Computed values

When Zn₂OSe in I-42d, No. 122 is calculated with r2SCAN meta-GGA, the largest longitudinal component of the piezoelectric stress tensor in any direction is 0.37 C m⁻², the maximum d_33 over all directions is 3.5 pC/N, the largest shear piezoelectric strain coefficient is 6.3 pC/N, the absolute hydrostatic piezoelectric constant d_h is 0.0 pC/N, the largest longitudinal piezoelectric voltage constant is 35.0 mV m/N and the (k_t²)_max is 0.8 %.
When ordered Hg₀.₅Cd₀.₅S in P3m1, No. 156 is calculated with r²SCAN+rVV10 and r²SCAN, the largest longitudinal component of the piezoelectric stress tensor in any direction is 0.58 C m⁻², the maximum d_33 over all directions is 13.6 pC/N, the largest shear piezoelectric strain coefficient is 26.1 pC/N, the absolute hydrostatic piezoelectric constant d_h is 0.7 pC/N, the largest longitudinal piezoelectric voltage constant is 108 mV m/N and the (k_t²)_max is 3.1 %.